First-principles data

According to HSE06, the Sr–Ta complex (Sr_Hf–Ta_Hf) in ferroelectric orthorhombic HfO2 (charge -2, spin 1/2, about C1 symmetry, nucleus: Sr with 8 O at 2.27 to 3.05 Å, part of the defect, 3.7 Å from the atom with the most spin) (remark: the electron may be partly the host's own; the isotropic part lacks core polarization) has a ⁸⁷Sr hyperfine principal value A1 (ordered by increasing magnitude) of -0.03 MHz, a principal HFCC A(⁸⁷Sr), intermediate in magnitude of 0.03 MHz and a ⁸⁷Sr A-tensor principal value A3 (ordered by increasing magnitude) of -0.27 MHz.